Compound, Symmetry, Case, Theory, Remark, Result, experiment
tetragonal Cs₂TeBr₄I₂, I4/mmm, -, HSE, -, formation energy -1.13 eV/atom, -
tetragonal Cu₂AlGaTe₄, I-4, -, r2SCAN+D3(BJ), doubtful, mean electronic relative permittivity 9.939; long-wavelength refractive index (mean over directions) 3.153, -
monoclinic Ti₃VCr₂N₆, C2/m, -, HSE, -, volume 9.2 Å³/atom, -
rhombohedral CsTlBr₂, R-3m, -, r²SCAN, -, lowest optical phonon at the zone centre (negative if imaginary) 33.46 cm⁻¹; mean electronic relative permittivity 3.196; long-wavelength refractive index (mean over directions) 1.788; birefringence (extraordinary less ordinary index) -0.059, -
Lu3AlC2F4, Cm, -, PET-MAD-S 1.6 (machine-learned potential), without LO-TO splitting, highest zone-center phonon frequency 664 cm-1, -
orthorhombic YPd, Cmcm, -, HSE, -, volume 22.4 Å³/atom, -
Ga2Al4N5P, P3m1, -, GGA-PBEsol, -, elastic Debye temperature 652.2 K, -
monoclinic YScS₃, C2/m, -, HSE06+D3(BJ), -, hole mass (harmonic mean over directions) 0.786 m_e; shear modulus (Hill average) 24.57 GPa; Young's modulus (Hill average) 62.45 GPa; highest zone-centre vibration of the computed cell 358.4 cm⁻¹; energy of mixing from Sc2S3 and Y2S3 in the P-3m1 structure 15.76 meV/atom; Poisson's ratio (Hill average) 0.271, -
Mo3Ru, P4/mmm, on the lattice of Ta3Ru, AM05, -, computed band gap 0.00 eV, "unstrained Mo3Ru (A15, Pm-3n): band gap = 0 eV (a metal, no gap)"
monoclinic Sr₂MgAlIn₂, Cm, -, r2SCAN+SOC, doubtful: it includes the strain energy of another functional's geometry, energy of mixing from Sr2MgIn3 and Sr2MgAl3 in the Cm structure -6.814 meV/atom, -
tetragonal TiNbAl₂, P4/mmm, -, PET-OMAD-S (machine-learned potential), -, bulk modulus 118 GPa, -
Ga2AlNP2, Imm2, at 4 GPa, HSE, -, computed band gap 1.25 eV, -